DFT results

PBE run on AgAlO2 in R3m, at 1.5 GPa finished: lattice parameter along the a axis = 2.887 Å, unit cell dimension c = 18.33 Å, mass density = 6.280 g/cm^3, average nearest-neighbor distance ⟨d_NN⟩ = 1.991 Å, smallest first-neighbour distance of aluminum = 1.916 Å, longest center-to-vertex distance in the Al coordination polyhedron = 1.952 Å
PBEsol run on Ga5P2As3 in R3m, -1.5% biaxial strain in the (0001) plane finished: lattice parameter along the a axis = 3.880 Å, unit cell dimension c = 48.58 Å, mass density = 4.998 g/cm^3, average nearest-neighbor distance ⟨d_NN⟩ = 2.381 Å, smallest first-neighbour distance of arsenic = 2.404 Å, longest center-to-vertex distance in the As coordination polyhedron = 2.447 Å
r2SCAN run on N2WZr in P-6, (0001) biaxial strain, ε = -1% finished: lattice parameter along the a axis = 5.220 Å, unit cell dimension c = 5.894 Å, mass density = 10.85 g/cm^3, average nearest-neighbor distance ⟨d_NN⟩ = 2.092 Å, smallest first-neighbour distance of zirconium = 2.116 Å, longest center-to-vertex distance in the Zr coordination polyhedron = 2.243 Å
PBEsol run on ordered Pd2Ge0.5Si0.5 in P-6m2, at p = 2.5 GPa finished: lattice parameter along the a axis = 4.200 Å, unit cell dimension c = 5.515 Å, mass density = 10.38 g/cm^3, average nearest-neighbor distance ⟨d_NN⟩ = 2.524 Å
PBE run on La2O2Se in P-3m1, (0001) biaxial strain, ε = -1% finished: lattice parameter along the a axis = 4.057 Å, unit cell dimension c = 7.242 Å, mass density = 6.254 g/cm^3, average nearest-neighbor distance ⟨d_NN⟩ = 2.569 Å, smallest first-neighbour distance of lanthanum = 2.427 Å, longest center-to-vertex distance in the La coordination polyhedron = 2.434 Å; vs lab value: unstrained La2O2Se (hexagonal La2O3 type, P-3m1): a = 4.07, c = 7.124 Å
PBE run on ordered Sn0.125Si0.875C in R3m finished: lattice parameter along the a axis = 3.159 Å, unit cell dimension c = 62.16 Å, mass density = 3.816 g/cm^3, average nearest-neighbor distance ⟨d_NN⟩ = 1.901 Å, smallest first-neighbour distance of silicon = 1.847 Å, longest center-to-vertex distance in the Si coordination polyhedron = 1.927 Å
PBE run on HfSe2 in P42/nmc, at 2 GPa finished: lattice parameter along the a axis = 4.580 Å, unit cell dimension c = 6.685 Å, mass density = 7.967 g/cm^3, average nearest-neighbor distance ⟨d_NN⟩ = 2.662 Å; vs lab value: HfSe2 (P-3m1) at ambient pressure: density = 7.46 g/cm³
PBEsol run on WMoO6 in Fm-3m finished: lattice parameter along the a axis = 7.586 Å, mass density = 5.718 g/cm^3, average nearest-neighbor distance ⟨d_NN⟩ = 1.893 Å, smallest first-neighbour distance of oxygen = 1.892 Å, longest center-to-vertex distance in the O coordination polyhedron = 1.901 Å
PBEsol run on Ta2O5 in Pbam, -2% biaxial strain in the (001) plane finished: lattice parameter along the a axis = 5.589 Å, b = 11.72 Å, unit cell dimension c = 3.550 Å, mass density = 6.311 g/cm^3, average nearest-neighbor distance ⟨d_NN⟩ = 1.862 Å, smallest first-neighbour distance of oxygen = 1.818 Å; vs lab value: unstrained Ta2O5 (orthorhombic): density = 8.02 g/cm³ (theoretical density)
r2SCAN run on ordered Hf1.5Zr0.5N in Amm2, at p = 15 GPa finished: lattice parameter along the a axis = 3.191 Å, b = 7.346 Å, unit cell dimension c = 7.425 Å, mass density = 12.49 g/cm^3, average nearest-neighbor distance ⟨d_NN⟩ = 2.175 Å
PBE+D3(BJ) run on W2S3Te in Imm2, +0.8% biaxial strain in the (010) plane finished: lattice parameter along the a axis = 3.260 Å, b = 25.75 Å, unit cell dimension c = 5.604 Å, mass density = 8.351 g/cm^3, average nearest-neighbor distance ⟨d_NN⟩ = 2.463 Å, smallest first-neighbour distance of sulfur = 2.397 Å
r2SCAN run on ordered Sn0.5Ge0.25Si0.25 in P-4m2, uniaxial strain ∥ [110]: -0.5% finished: lattice parameter along the a axis = 4.289 Å, unit cell dimension c = 6.061 Å, mass density = 5.036 g/cm^3, average nearest-neighbor distance ⟨d_NN⟩ = 2.618 Å, smallest first-neighbour distance of silicon = 2.611 Å, longest center-to-vertex distance in the Si coordination polyhedron = 2.611 Å